DFT results

r2SCAN+rVV10 run on trigonal CaGa2O2Se2 (space group P-3m1, no. 164) finished: electron band mass = 0.23 mₑ
r2SCAN+D4 run on BiSbI2 (space group C2/m) finished: electron band mass = 0.28 mₑ
DFT (r2SCAN) run on orthorhombic AsCsP2Rb (space group Fmmm, no. 69) finished: electron band mass = 0.97 mₑ
DFT (r2SCAN) run on cubic ordered BaHf0.5Ti0.5O3 (space group Fm-3m, no. 225) finished: electron band mass = 0.80 mₑ
r2SCAN+rVV10 run on orthorhombic CdKLuPo3 (space group Cmcm, no. 63) finished: electron band mass = 0.19 mₑ
r2SCAN+U run on rhombohedral La2MnNiO6 finished: electron band mass = 1.29 mₑ
DFT (r2SCAN) run on monoclinic Ag3KSe2 (space group C2/m, no. 12) finished: electron band mass = 0.16 mₑ
r2SCAN+rVV10 run on cubic ISbSe (space group F-43m, no. 216) finished: electron band mass = 0.40 mₑ
r2SCAN+D4 run on orthorhombic BiI2O2Sb (space group Pmma, no. 51) finished: electron band mass = 0.32 mₑ
DFT (r2SCAN) run on tetragonal Ag3AuBr4 (space group P-42m, no. 111) finished: electron band mass = 0.25 mₑ
r2SCAN+rVV10 run on tetragonal HgIn2Se4 (space group I-4, no. 82) finished: electron band mass = 0.12 mₑ
r2SCAN+rVV10 run on TlInS2-II (space group R-3m) finished: electron band mass = 0.26 mₑ